First-principles data

orthorhombic SrH2 / AFQMC on cohesion (against r2SCAN) / AFQMC correction to E_coh -0.07 eV per atom